HSE06+D3(BJ)-ATM run on In2Ba3O5Cl2 (I4/mmm) finished: calculated band gap = 3.08 eV
PET-OMat-S (machine-learned potential) run on Co4B3 (C2/c) finished: bulk modulus = 260 GPa